Computed values

r2SCAN meta-GGA gives the (101) surface of Mn9Cu2Al5 [P4/mmm] a surface energy σ of 1.8 J m⁻². r2SCAN meta-GGA gives the (10-10) surface of ThNi5 [P6/mmm] a surface energy σ of 2.1 J m⁻². r2SCAN meta-GGA predicts that the (11-22) surface of NiAs-type CuSn [P63/mmc] has a surface energy σ of 0.8 J m⁻². r2SCAN meta-GGA predicts that the La₂TiRuO₆ (112̄) surface [P2₁/c, No. 14] has a surface energy σ of 1.4 J m⁻². r2SCAN+rVV10 gives the Ba₂CaCu₂Si₂ (001) surface [Immm, No. 71] a surface energy σ of 0.3 J m⁻². r2SCAN+rVV10 gives the lanthanum digermanide (112̄0) surface [P6/mmm, No. 191] a surface energy σ of 0.8 J m⁻². r2SCAN meta-GGA predicts that the SrLaRu₂O₆ (120) surface [Pmn2₁, No. 31] has a surface energy σ of 1.4 J m⁻². r2SCAN+rVV10 predicts that the CsBa₂AgHg₂Te₂Se₂F₂ (010) surface [Cm, No. 8] (remark: perhaps lowered by a distortion) has a surface energy σ of 0.8 J m⁻². r2SCAN+rVV10 predicts that the calcium strontium orthosilicate (101̄) surface [P2₁/c, No. 14] has a surface energy σ of 1.1 J m⁻². r2SCAN meta-GGA predicts that the ordered LiTa₀.₇₅Nb₀.₂₅O₃ (101̄7) surface [R3, No. 146] has a surface energy σ of 1.3 J m⁻². r2SCAN meta-GGA gives the (210) surface of stishovite (silica) a surface energy σ of 1.7 J m⁻². Experimentally, SiO2 (amorphous) has a mean surface energy of 0.259 J/m² (296 K, heat of solution). r2SCAN+rVV10 gives the (100) surface of IrOsSbTeSeS [Pc] a surface energy σ of 1.3 J m⁻². r2SCAN+rVV10 predicts that the (01-13) surface of NaSbTe2 [P-3m1] has a surface energy σ of 0.4 J m⁻². r2SCAN+rVV10 predicts that the NaCa₄GaAs₂Te₃ (102) surface [P2₁/c, No. 14] has a surface energy σ of 0.5 J m⁻². r2SCAN meta-GGA gives the Sc₇Pd₃₉Sn₈SiB (101) surface [Imm2, No. 44] a surface energy σ of 1.3 J m⁻². r2SCAN meta-GGA predicts that the Bi₂TiO₅ (100) surface [Cmc2₁, No. 36] has a surface energy σ of 0.8 J m⁻². r2SCAN meta-GGA gives the ScZr₂C₂N (130) surface [Immm, No. 71] a surface energy σ of 1.5 J m⁻². r2SCAN meta-GGA gives the Li₃La₈CuNb₄O₂₄ (111̄) surface [P1̄, No. 2] a surface energy σ of 0.9 J m⁻². GGA-PBEsol predicts that the CsLaCu₂OI₄ (001) surface [P2/m, No. 10] has a surface energy σ of 0.0 J m⁻². r2SCAN meta-GGA gives the (011) surface of Ag8NbP7N16 [C2] (remark: may be polar) a surface energy σ of 1.4 J m⁻². r2SCAN meta-GGA gives the Cs₂NaYBr₆ (112) surface [P2₁/c, No. 14] a surface energy σ of 0.2 J m⁻². r2SCAN meta-GGA gives the anatase-type zirconia (100) surface [I4₁/amd, No. 141] a surface energy σ of 1.1 J m⁻². In experiments on ZrO2 (monoclinic, P21/c), the mean surface energy is 1.9 J/m² (surface enthalpy, derived from experimental data). r2SCAN meta-GGA predicts that the LuPtP (0001) surface [P6̄m2, No. 187] has a surface energy σ of 1.7 J m⁻². r2SCAN meta-GGA gives the (013) surface of CeThZr4N8 [Amm2] a surface energy σ of 1.3 J m⁻². r2SCAN meta-GGA gives the Sc₂TaC₂ (011̄3) surface [P3̄m1, No. 164] a surface energy σ of 1.6 J m⁻². r2SCAN meta-GGA predicts that the (20-21) surface of TbGa3 [P63/mmc] has a surface energy σ of 1.1 J m⁻². GGA-PBEsol gives the Al₃GeP₂ (103) surface [I4̄m2, No. 119] a surface energy σ of 0.9 J m⁻². GGA-PBEsol predicts that the (112) surface of La4NiBi2 [I-42d] (no spin) has a surface energy σ of 0.9 J m⁻². r2SCAN+rVV10 gives the LiPtSc₆I₁₂ (134̄1) surface [R3̄, No. 148] (remark: may be polar) a surface energy σ of 0.3 J m⁻². r2SCAN meta-GGA gives the V₅B₁₂ (001) surface [C2/m, No. 12] a surface energy σ of 2.4 J m⁻². r2SCAN meta-GGA gives the ZnAu₂GeO₄ (112) surface [I4̄2d, No. 122] (remark: may be polar) a surface energy σ of 0.9 J m⁻². r2SCAN meta-GGA gives the Cs₄ZnSe₃ (101̄) surface [P2₁/m, No. 11] a surface energy σ of 0.2 J m⁻².